Relaxed structures from a DFT study of Al on In's site at the In core of the 90° Shockley partial in InP (F-43m)

They can include metastable forms and reference structures, such as a clean host or a free molecule. Learned potentials proposed many of the starting structures, and made any amorphous part.

The defect in the dipole's cell (AlIn287P288), relaxed in r2SCAN:
576
Lattice="20.4103 -20.5032 0.021 22.9027 20.5032 -0.0398 0 0 16.707" pbc="T T T"
P 11.416 -10.667 0.022
P 21.138 -7.265 0.003
P 28.305 -7.275 0.002
In 8.951 -6.366 0.016
In 23.548 -6.402 0
In 30.703 -6.437 0.024
P 30.781 -3.869 0.011
P 37.69 -3.936 -0.001
P 8.856 -3.812 0.015
P 23.695 -3.84 -0.003
In 3.964 -2.977 0.004
In 18.93 -2.989 -0.002
P 19.362 -0.455 -0.006
In 1.108 0.426 0.001
In 8.214 0.445 0.039
P 36.878 2.937 -0.008
P 22.065 2.988 -0.009
In 17.373 3.901 -0.006
In 24.482 3.863 -0.012
P 17.44 6.443 0.005
P 24.596 6.419 -0.005
P 31.881 6.36 0.039
In 19.83 7.282 -0.004
In 27.016 7.266 0
In 34.305 7.253 -0.007
P 12.634 9.758 -0.014
P 19.84 9.832 0.004
P 27.051 9.827 -0.006
In 15.028 10.607 0.032
In 22.235 10.693 -0.009
In 29.47 10.686 0.007
P 29.439 13.248 -0.015
P 22.183 13.251 -0.016
In 17.385 14.017 -0.004
In 24.588 14.105 -0.022
In 19.635 17.49 -0.033
P 3.532 -0.441 0.065
In 31.864 3.781 0.114
P 14.999 13.159 0.088
In 14.542 0.597 0.201
In 33.183 -3.09 0.29
P 33.931 -0.618 0.903
In 12.039 0.638 1.442
P 36.004 -0.63 1.742
P 12.756 -3.718 1.934
P 11.359 3.102 1.882
In 12.673 -6.296 2.033
P 30.051 -0.5 2.008
In 25.385 0.443 1.993
In 40.846 0.448 2.037
In 6.796 3.893 2.008
In 13.754 3.945 2.021
In 9.081 7.241 2.006
In 23.224 17.51 2.047
P 22.839 20.057 2.044
P 17.628 -17.506 2.087
In 20.041 -16.649 2.091
P 19.915 -14.095 2.091
P 27.087 -14.065 2.062
In 15.031 -13.265 2.097
In 22.323 -13.243 2.089
P 15.036 -10.686 2.094
P 22.287 -10.686 2.087
P 29.456 -10.714 2.065
In 31.858 -9.91 2.086
In 10.214 -9.761 2.116
In 17.465 -9.825 2.095
In 24.687 -9.825 2.087
P 31.844 -7.37 2.092
P 17.518 -7.259 2.1
P 24.722 -7.269 2.086
P 10.231 -7.175 2.103
In 19.945 -6.407 2.093
In 27.123 -6.43 2.085
P 27.228 -3.87 2.077
P 5.226 -3.811 2.103
P 20.099 -3.846 2.099
In 36.513 -3.144 2.101
In 22.523 -2.97 2.081
In 29.623 -3.043 2.095
In 7.649 -2.904 2.133
In 15.283 -2.929 2.059
P 15.901 -0.443 2.118
P 22.944 -0.429 2.06
In 4.789 0.431 2.126
In 18.273 0.422 2.108
P 4.426 2.979 2.054
P 18.498 2.98 2.084
P 25.704 2.99 2.064
In 35.544 3.722 2.079
In 28.158 3.824 2.074
In 20.891 3.852 2.085
P 35.507 6.319 2.068
P 21.002 6.409 2.086
P 28.24 6.392 2.082
P 13.838 6.476 2.08
In 30.674 7.24 2.132
In 16.242 7.261 2.092
In 23.402 7.279 2.085
P 16.242 9.806 2.115
P 23.435 9.839 2.082
P 30.705 9.822 2.096
In 18.632 10.66 2.093
In 25.846 10.699 2.082
P 18.583 13.213 2.094
P 25.813 13.261 2.071
In 20.969 14.085 2.075
In 28.229 14.131 2.076
P 20.836 16.641 2.056
In 34.224 -6.546 2.222
P 7.246 -0.363 2.243
P 33.032 2.884 2.251
P 34.165 -4.006 2.41
In 32.353 0.415 2.653
P 12.302 -0.391 3.836
In 28.829 0.426 4.04
In 37.084 0.427 3.991
In 11.639 -2.862 4.082
P 26.445 -0.443 4.132
P 39.564 -0.437 4.055
In 1.136 0.434 4.146
P 14.89 2.976 4.102
P 36.851 2.971 4.148
P 7.881 3.1 4.136
In 39.292 3.84 4.128
In 10.271 3.933 4.065
P 10.259 6.476 4.116
P 24.438 16.649 4.14
In 19.638 17.526 4.132
P 21.244 -17.517 4.173
In 23.65 -16.663 4.169
P 16.277 -14.104 4.179
P 23.513 -14.11 4.174
In 25.908 -13.256 4.168
In 18.7 -13.248 4.177
P 11.42 -10.678 4.195
P 18.678 -10.688 4.177
P 25.858 -10.704 4.171
In 28.26 -9.893 4.159
In 13.834 -9.766 4.173
In 21.093 -9.834 4.176
P 21.141 -7.275 4.176
P 28.253 -7.347 4.17
P 13.861 -7.182 4.154
In 30.662 -6.599 4.187
In 16.312 -6.365 4.184
In 23.546 -6.406 4.172
In 9.03 -6.231 4.192
P 30.642 -4.074 4.167
P 37.703 -3.904 4.203
P 16.432 -3.802 4.193
P 23.687 -3.849 4.168
P 9.064 -3.624 4.195
In 3.94 -2.989 4.181
In 18.899 -2.967 4.181
In 26.092 -2.99 4.163
P 3.541 -0.446 4.169
P 19.356 -0.435 4.239
In 14.702 0.402 4.189
In 21.786 0.434 4.179
P 29.353 2.947 4.185
P 22.08 2.985 4.168
In 17.285 3.828 4.154
In 24.497 3.854 4.157
P 17.402 6.387 4.18
P 24.613 6.417 4.166
P 31.878 6.352 4.244
In 19.797 7.246 4.173
In 34.309 7.238 4.164
In 12.653 7.286 4.168
In 27.031 7.28 4.167
P 12.641 9.826 4.175
P 19.825 9.803 4.176
P 27.078 9.85 4.165
In 15.05 10.612 4.212
In 22.22 10.676 4.17
In 29.5 10.734 4.175
P 22.173 13.234 4.163
P 29.509 13.316 4.158
In 17.393 14.042 4.188
In 24.575 14.093 4.156
In 31.848 3.773 4.333
P 15.026 13.152 4.265
In 8.358 0.582 4.387
In 32.927 -3.128 4.489
P 32.253 -0.638 5.129
In 10.842 0.591 5.66
P 30.174 -0.634 5.951
P 36.122 -0.502 6.137
In 40.821 0.434 6.145
In 29.583 -3.129 6.24
In 25.357 0.456 6.249
P 11.421 3.044 6.154
P 18.463 2.978 6.25
In 20.873 3.837 6.248
In 13.813 3.856 6.221
In 28.123 3.854 6.247
P 13.833 6.413 6.238
In 9.07 7.269 6.218
P 25.801 13.241 6.242
In 20.972 14.094 6.248
In 28.216 14.104 6.24
P 20.834 16.654 6.224
In 23.223 17.523 6.225
P 22.852 20.074 6.191
P 17.608 -17.516 6.258
In 20.029 -16.662 6.26
P 19.906 -14.105 6.267
P 27.085 -14.069 6.271
In 22.317 -13.255 6.264
In 15.073 -13.22 6.268
P 15.053 -10.653 6.258
P 22.281 -10.696 6.265
P 29.453 -10.687 6.259
In 31.855 -9.881 6.288
In 10.216 -9.763 6.281
In 17.481 -9.814 6.264
In 24.681 -9.834 6.257
P 17.53 -7.255 6.258
P 24.709 -7.28 6.262
P 31.845 -7.339 6.3
P 10.23 -7.175 6.278
In 27.113 -6.461 6.261
In 19.955 -6.406 6.263
In 12.669 -6.29 6.262
P 20.106 -3.85 6.258
P 27.193 -3.905 6.261
P 5.2 -3.846 6.261
P 12.736 -3.704 6.265
In 22.529 -2.979 6.26
In 36.507 -3.05 6.276
In 7.612 -2.922 6.264
In 15.245 -2.909 6.301
P 6.987 -0.437 6.318
P 22.951 -0.44 6.264
In 4.62 0.424 6.296
In 18.108 0.431 6.31
P 4.388 2.982 6.253
P 25.684 3.001 6.257
In 35.639 3.846 6.279
In 6.764 3.885 6.251
P 20.994 6.398 6.259
P 28.23 6.414 6.264
P 35.557 6.406 6.254
In 16.227 7.244 6.271
In 23.397 7.264 6.252
In 30.661 7.268 6.307
P 16.241 9.793 6.298
P 23.43 9.825 6.256
P 30.7 9.841 6.27
In 18.633 10.647 6.266
In 25.841 10.681 6.252
P 18.593 13.199 6.266
In 34.236 -6.531 6.368
P 15.644 -0.371 6.417
P 33.218 2.941 6.432
P 34.191 -3.987 6.487
In 33.843 0.464 6.822
P 10.575 -0.43 8.039
In 29.127 0.433 8.193
In 37.361 0.406 8.168
In 25.898 -13.204 8.343
P 25.876 -10.655 8.348
In 28.28 -9.826 8.345
P 13.89 -7.221 8.329
P 16.481 -3.839 8.347
In 26.104 -2.969 8.344
In 11.272 -2.897 8.263
P 19.356 -0.451 8.346
P 39.747 -0.452 8.278
P 26.642 -0.439 8.262
In 21.76 0.439 8.33
P 36.882 2.939 8.345
P 7.934 2.978 8.32
P 22.056 2.989 8.345
P 29.389 2.975 8.313
P 14.988 3.104 8.338
In 10.294 3.889 8.275
In 24.476 3.862 8.342
In 39.3 3.854 8.322
P 10.256 6.436 8.3
P 24.594 6.418 8.348
In 12.656 7.247 8.326
In 19.828 7.28 8.35
In 34.306 7.255 8.346
P 12.649 9.789 8.339
P 27.051 9.826 8.348
In 22.235 10.692 8.344
P 29.44 13.249 8.338
P 22.183 13.25 8.338
In 17.392 14.025 8.35
In 24.587 14.105 8.331
P 24.455 16.662 8.313
In 19.64 17.495 8.321
P 21.222 -17.522 8.354
In 23.62 -16.66 8.358
P 16.283 -14.09 8.36
P 23.514 -14.101 8.355
In 18.706 -13.239 8.359
P 11.416 -10.664 8.376
P 18.678 -10.678 8.357
In 13.841 -9.792 8.352
In 21.095 -9.827 8.355
P 21.141 -7.266 8.356
P 28.305 -7.27 8.355
In 8.951 -6.362 8.37
In 16.333 -6.393 8.35
In 23.55 -6.403 8.354
In 30.704 -6.434 8.377
P 30.782 -3.867 8.364
P 37.694 -3.93 8.352
P 8.853 -3.807 8.369
P 23.696 -3.841 8.35
In 3.964 -2.978 8.358
In 18.927 -2.986 8.352
P 3.533 -0.44 8.42
In 1.109 0.427 8.355
In 8.182 0.403 8.389
In 17.364 3.897 8.35
P 17.437 6.441 8.359
P 31.882 6.362 8.393
In 27.015 7.265 8.354
P 19.84 9.831 8.357
In 15.042 10.625 8.386
In 29.47 10.686 8.361
P 15.006 13.174 8.442
In 31.864 3.782 8.467
In 33.184 -3.088 8.643
In 14.531 0.592 8.557
P 33.932 -0.616 9.256
In 12.045 0.6 9.836
P 36.005 -0.628 10.094
P 12.75 -3.705 10.291
In 25.385 0.442 10.344
P 17.631 -17.504 10.443
In 20.046 -16.649 10.449
P 19.917 -14.095 10.445
P 27.085 -14.06 10.417
In 15.031 -13.264 10.449
In 22.325 -13.245 10.444
P 15.036 -10.684 10.445
P 22.29 -10.687 10.441
P 29.451 -10.684 10.43
In 31.86 -9.902 10.441
In 17.466 -9.824 10.446
In 24.69 -9.825 10.442
P 31.845 -7.362 10.447
P 24.723 -7.27 10.441
In 19.945 -6.406 10.445
In 27.125 -6.433 10.443
In 12.671 -6.286 10.387
P 27.229 -3.872 10.432
In 22.523 -2.97 10.434
In 29.623 -3.043 10.45
In 15.28 -2.925 10.416
P 30.051 -0.5 10.361
P 22.944 -0.429 10.411
In 40.849 0.45 10.392
P 4.396 2.976 10.422
P 11.414 3.043 10.387
P 18.486 2.983 10.446
P 25.703 2.99 10.415
In 35.546 3.723 10.432
In 28.157 3.824 10.426
In 6.758 3.897 10.38
In 13.778 3.941 10.406
In 20.882 3.852 10.441
P 35.508 6.32 10.421
P 20.999 6.409 10.441
P 28.24 6.392 10.435
P 13.839 6.475 10.435
In 9.068 7.277 10.381
In 16.243 7.262 10.448
In 23.4 7.278 10.439
P 23.434 9.838 10.436
P 30.705 9.823 10.45
In 18.635 10.661 10.448
In 25.844 10.698 10.435
P 18.585 13.214 10.448
P 25.811 13.26 10.424
In 20.971 14.086 10.429
In 28.228 14.129 10.43
P 20.838 16.642 10.41
In 23.226 17.512 10.402
P 22.841 20.058 10.4
In 10.214 -9.758 10.47
P 17.518 -7.257 10.452
P 10.23 -7.171 10.457
P 5.222 -3.814 10.459
P 20.099 -3.845 10.45
In 36.514 -3.142 10.455
In 7.646 -2.912 10.496
P 15.899 -0.437 10.475
In 4.786 0.431 10.485
In 18.273 0.425 10.465
In 30.674 7.241 10.485
P 16.245 9.808 10.469
In 34.226 -6.541 10.577
P 7.239 -0.374 10.611
P 33.033 2.885 10.604
P 34.166 -4.001 10.764
In 32.352 0.416 11.007
P 12.307 -0.395 12.236
In 37.083 0.428 12.346
P 39.563 -0.437 12.408
In 28.828 0.426 12.393
P 21.244 -17.517 12.537
In 23.65 -16.663 12.545
P 16.277 -14.103 12.532
P 23.512 -14.109 12.533
In 25.907 -13.255 12.526
In 18.7 -13.248 12.531
P 11.42 -10.678 12.548
P 18.678 -10.688 12.529
P 25.858 -10.703 12.529
In 28.26 -9.893 12.533
In 13.834 -9.766 12.524
In 21.093 -9.833 12.528
P 21.141 -7.274 12.528
P 28.253 -7.347 12.533
P 13.861 -7.182 12.504
In 30.662 -6.599 12.543
In 16.313 -6.365 12.536
In 23.546 -6.406 12.525
In 9.03 -6.231 12.55
P 30.642 -4.074 12.522
P 16.433 -3.802 12.545
P 23.687 -3.849 12.521
In 3.94 -2.988 12.538
In 18.9 -2.968 12.533
In 26.092 -2.991 12.516
In 11.639 -2.866 12.452
P 3.541 -0.445 12.531
P 26.444 -0.443 12.484
In 1.137 0.434 12.505
In 21.789 0.434 12.531
P 29.353 2.947 12.537
P 14.888 2.975 12.496
P 22.081 2.986 12.519
P 36.85 2.972 12.502
P 7.873 3.108 12.493
In 17.284 3.829 12.528
In 39.291 3.84 12.482
In 10.261 3.943 12.502
In 24.498 3.854 12.508
P 17.402 6.387 12.536
P 24.613 6.418 12.519
P 10.259 6.482 12.473
In 19.797 7.247 12.528
In 34.308 7.238 12.516
In 12.655 7.288 12.523
In 27.031 7.281 12.52
P 12.642 9.828 12.528
P 19.825 9.804 12.532
P 27.078 9.85 12.518
In 22.22 10.676 12.525
In 29.5 10.735 12.529
P 22.174 13.234 12.517
P 29.509 13.317 12.512
In 17.393 14.043 12.542
In 24.576 14.094 12.51
P 24.438 16.649 12.494
In 19.638 17.526 12.486
P 37.703 -3.904 12.557
P 9.064 -3.624 12.557
P 19.359 -0.436 12.591
In 14.713 0.401 12.555
P 31.877 6.352 12.597
In 15.05 10.613 12.565
P 15.026 13.153 12.619
In 8.365 0.594 12.739
In 31.847 3.773 12.686
In 32.927 -3.127 12.844
P 32.252 -0.638 13.484
In 10.838 0.628 14.038
P 30.172 -0.634 14.304
P 36.119 -0.503 14.49
In 40.818 0.433 14.5
P 22.848 20.073 14.545
P 17.604 -17.517 14.614
In 20.025 -16.662 14.618
P 19.904 -14.104 14.622
P 27.085 -14.068 14.628
In 22.314 -13.253 14.62
In 15.072 -13.221 14.621
P 15.053 -10.655 14.609
P 22.279 -10.694 14.62
P 29.458 -10.713 14.625
In 31.853 -9.887 14.645
In 10.216 -9.765 14.635
In 17.481 -9.815 14.616
In 24.678 -9.833 14.613
P 17.531 -7.256 14.61
P 24.708 -7.279 14.617
P 10.231 -7.179 14.632
In 27.111 -6.458 14.619
In 19.955 -6.407 14.615
In 12.672 -6.3 14.617
P 20.107 -3.851 14.61
P 27.191 -3.903 14.616
P 5.207 -3.838 14.616
P 12.744 -3.717 14.622
In 29.583 -3.129 14.594
In 36.505 -3.052 14.63
In 22.529 -2.979 14.612
In 7.617 -2.906 14.626
P 22.952 -0.44 14.617
In 25.357 0.457 14.601
P 4.415 2.985 14.622
P 18.477 2.974 14.609
P 25.685 3.002 14.609
In 20.883 3.838 14.603
In 35.637 3.845 14.632
In 6.795 3.887 14.63
In 13.772 3.855 14.6
In 28.124 3.854 14.599
P 13.832 6.411 14.592
P 20.997 6.399 14.613
P 28.23 6.414 14.617
P 35.556 6.405 14.607
In 9.081 7.237 14.595
In 16.225 7.242 14.626
In 23.4 7.266 14.605
P 23.433 9.827 14.609
P 30.7 9.84 14.624
In 18.631 10.646 14.62
In 25.844 10.684 14.606
P 18.591 13.198 14.62
P 25.804 13.245 14.596
In 20.97 14.093 14.602
In 28.219 14.111 14.594
P 20.833 16.653 14.578
In 23.222 17.523 14.579
P 31.844 -7.346 14.655
In 34.234 -6.535 14.723
In 15.25 -2.913 14.656
P 7.003 -0.414 14.686
In 4.629 0.425 14.654
In 18.117 0.429 14.665
P 11.351 3.095 14.653
In 30.661 7.267 14.661
P 16.238 9.791 14.651
P 34.189 -3.99 14.841
P 15.658 -0.377 14.777
P 33.217 2.94 14.786
In 33.841 0.464 15.178
P 10.58 -0.45 16.384
In 29.127 0.434 16.548
In 37.358 0.404 16.522
In 11.278 -2.912 16.617
P 39.743 -0.456 16.632
P 26.641 -0.436 16.616
Al 10.286 3.899 16.631
P 21.226 -17.522 16.708
In 23.624 -16.659 16.713
P 16.28 -14.091 16.714
P 23.513 -14.1 16.709
In 18.703 -13.239 16.712
In 25.897 -13.204 16.699
P 18.676 -10.678 16.711
P 25.874 -10.655 16.702
In 13.843 -9.799 16.706
In 21.092 -9.825 16.709
In 28.281 -9.831 16.7
P 13.894 -7.229 16.683
In 16.335 -6.398 16.704
P 16.486 -3.845 16.7
In 26.102 -2.965 16.698
In 21.764 0.439 16.685
P 8.08 3.041 16.673
P 29.388 2.976 16.666
P 15 3.106 16.686
In 39.294 3.854 16.676
P 10.255 6.291 16.652
In 12.63 7.209 16.678
P 24.455 16.661 16.667
